At the r²SCAN level, B substituting for In in c-indium oxide (In site of C2 symmetry, charge state +3, 1 unpaired electrons, B displaced off the site) shows a 4th shortest B···O contact distance among O atoms adjacent to B or to its initial position of 1.58 Å, a B–O stretching force constant for the 4th nearest O among the neighbors of B and of its initial site of 2.7 eV/Å², a 5th shortest B···O contact distance among O atoms adjacent to B or to its initial position of 2.56 Å, a B–O stretching force constant for the 5th nearest O among the neighbors of B and of its initial site of 2.3 eV/Å², a 6th shortest B···O contact distance among O atoms adjacent to B or to its initial position of 3.03 Å and a B–O stretching force constant for the 6th nearest O among the neighbors of B and of its initial site of 0.1 eV/Å².